Q: What does RPBE//r²SCAN+rVV10 give for the etch step (*Si)SiBr3 → *SiBr + SiBr2(g) (SiBr2 leaving) on Si(111), with one H on each top Si atom (1.15 nm² cell) (remark: r2SCAN+rVV10 missed its lab check on desorption)?
A: The E_rxn to the isolated products is 0.80 eV and the product desorption energy is -0.13 eV.